Within DFT-PBE, C1 Si3 (No. 115) is found to have a mean density of states in a window of roughly ±0.4 eV centred on E$_{F}$ of 0.131 states/eV per atom.
Within mBJ, a substitutional N impurity at the O site (site 3 of 3) in Mg2 O5 Zn3 (No. 44) (20% N-doped) is found to have a net magnetic moment of the simulation cell (spin only) of 1 μ_B and a max. atomic spin moment m$_{s}$ of 0.699 μ_B.
Within r2SCAN+D3(BJ), a nanosheet of CdI2-type MgI$_{2}$ (No. 164) (2 layers thick) is found to have a hole effective mass m$_{h}$* harmonically averaged over directions of 0.710 m_e.
A (100) slab of orthorhombic NiSi (No. 62) (t$_{film}$ = 7.7 Å) was studied in DFT (LDA), where its mean density of states in a window of roughly ±0.2 eV centred on E$_{F}$ equals 0.581 states/eV per atom.
Within PW91, Au1 In5 Ni2 Pd2 (No. 6) is found to have a mean density of states in a window of roughly ±0.4 eV centred on E$_{F}$ of 0.418 states/eV per atom.
Al2 Ni1 Ru1 (No. 123) was studied in DFT-PBEsol, where its c$_{13}$ equals 126.3 GPa, its c$_{33}$ equals 336.3 GPa and its c$_{44}$ equals 116.5 GPa.
Within HSE06@PBE, Se (P3121) is found to have a calculated widest band gap in the vicinity of the Fermi level of 0.988 eV and a calculated E$_{gap}$ (HOMO-LUMO) of 0.988 eV. Measurements on it find a band gap of 1.8 eV (298 K).
A nanosheet of S1 Se3 Sn2 (No. 8) (3 layers thick) was studied in PBE+D3(BJ) (remark: doubtful), where its CBM depth below vacuum equals 5.15 eV.
Within DFT-PBEsol, As3 In4 N1 (No. 221) is found to have an enthalpy of formation of 0.27 eV/atom.
A (11-20) slab of Br1 Cu2 Se1 (No. 160) (t$_{film}$ = 7.7 Å) was studied in rSCAN, where its work function Φ equals 5.53 eV.
Within r2SCAN+rVV10, a neutral Pd-on-Ge antisite in PdNiGe (P4/nmm) (24-atom cell) (remark: doubtful) is found to have a mean density of states in a window of roughly ±0.4 eV centred on E$_{F}$ of 0.434 states/eV per atom.
A neutral Al vacancy in MnAl2O4 spinel (Fd-3m) (28-atom cell) was studied in RPBE (remark: doubtful), where its net magnetic moment of the simulation cell (spin only) equals 0.000 μ_B and its max. atomic spin moment m$_{s}$ equals 3.972 μ_B.